Simulation summary

Calculations on Cu2Sn2O5 [P1] with r²SCAN+rVV10 yield a max. atomic moment of 0.56 μ_B and an unsigned degree of spin polarisation at E_F of 57 %.
Calculations on MnAl3Ge [Cmcm, orthorhombic] with DFT-r2SCAN yield a max. atomic moment of 3.34 μ_B, a magnetic polarization J of 0.00 T, an unsigned degree of spin polarisation at E_F of 0.00 % and a magnetic energy difference ΔE = E_other − E_FM (lowest-energy other order) of -113 meV per magnetic atom.
Calculations on TiNb2O4 [P1, triclinic] with r²SCAN+U yield a max. atomic moment of 0.69 μ_B, a magnetic polarization J of 0.03 T and an unsigned degree of spin polarisation at E_F of 1 %.
Calculations on Mg5Fe2O8 [P-3m1, trigonal] with DFT-r2SCAN yield a max. atomic moment of 3.47 μ_B, a magnetic polarization J of 0.00 T and a magnetic energy difference ΔE = E_other − E_FM (lowest-energy other order) of -340 meV per magnetic atom.
With DFT-r2SCAN, we obtain for VMoCoAgZnSi [P1] (remark: the magnetic order is undecided) a max. atomic moment of 0.95 μ_B, a magnetic polarization J of 0.00 T, an unsigned degree of spin polarisation at E_F of 1 % and a magnetic energy difference ΔE = E_other − E_FM (lowest-energy other order) of -1 meV per magnetic atom.
With r²SCAN+rVV10, we obtain for Y2CoSe2F4 [P-1, triclinic] a max. atomic moment of 1.85 μ_B, a magnetic polarization J of 0.00 T and an unsigned degree of spin polarisation at E_F of 0.00 %.
With r²SCAN+rVV10, we obtain for Rh2WO7 [P21/c, monoclinic] (remark: the magnetic order is undecided) a max. atomic moment of 0.38 μ_B, a magnetic polarization J of 0.17 T, an unsigned degree of spin polarisation at E_F of 11 % and a magnetic energy difference ΔE = E_other − E_FM (lowest-energy other order) of 0.0 meV per magnetic atom.
With DFT-r2SCAN, we obtain for Ni2Mo3N6 [P63/mcm, hexagonal] a max. atomic moment of 1.25 μ_B, a magnetic polarization J of 0.00 T, an unsigned degree of spin polarisation at E_F of 0.00 % and a magnetic energy difference ΔE = E_other − E_FM (lowest-energy other order) of -105 meV per magnetic atom.
With DFT-r2SCAN, we obtain for BaV3Rh5 [Cmcm, orthorhombic] a max. atomic moment of 0.09 μ_B, a magnetic polarization J of 0.00 T, an unsigned degree of spin polarisation at E_F of 0.00 % and a magnetic energy difference ΔE = E_other − E_FM (lowest-energy other order) of -41 meV per magnetic atom.
Calculations on Co3ZrO5 [P21/c] with r²SCAN+U yield a max. atomic moment of 2.59 μ_B, a magnetic polarization J of 0.00 T and a magnetic energy difference ΔE = E_other − E_FM (lowest-energy other order) of -52 meV per magnetic atom.
Calculations on Ag2MgO2 [P-3m1, trigonal] with DFT-r2SCAN (remark: the magnetic order is undecided) yield a max. atomic moment of 0.31 μ_B, a magnetic polarization J of 0.07 T, an unsigned degree of spin polarisation at E_F of 62 % and a magnetic energy difference ΔE = E_other − E_FM (lowest-energy other order) of 0.0 meV per magnetic atom.
Calculations on SnVO3F [P21, monoclinic] with r²SCAN+rVV10 (remark: the magnetic order is undecided) yield a max. atomic moment of 1.67 μ_B and an unsigned degree of spin polarisation at E_F of 96 %.